DFT results

Crystal & Case & Method & Remark & Result \\
\hline
gaseous SnF2(OH) & name: difluoro(hydroxo)tin & B2GP-PLYP-D3(BJ)//ωB97X-D3(BJ) & not checked against measurements & vertical ionization energy 10.38 eV; adiabatic ionization energy 9.39 eV; vertical electron affinity 3.06 eV; adiabatic electron affinity 3.78 eV; anion vertical detachment energy 4.33 eV \\
methylated amorphous SiO2 (a model of SiOCH), with 2.8 Si-CH3 and 1.4 OH per nm², carrying the product of O-H* + Ru(cymene)(chd) → O-Ru(cymene)(chd·H)* & reaction Ru(cymene)(chd·H)* + H2 → RuH(cymene)* + chd·H2, at a gas pressure of 10 Pa, in a 1.45 nm² simulation cell & transition-state theory on ωB97M-V//r²SCAN+rVV10 & not checked against measurements; a higher saddle may lie on the way; a lower path may exist; one patch of a glass that a learned potential made; the slab may have a lower form & log10 of the net rate per site in s⁻¹, ignoring competing reactions (150 °C) -5.0; log10 of the net rate per site in s⁻¹, ignoring competing reactions (250 °C) -3.4; log10 of the net rate per site in s⁻¹, ignoring competing reactions (350 °C) -2.2; log10 of the net rate per site in s⁻¹, ignoring competing reactions (450 °C) -1.4 \\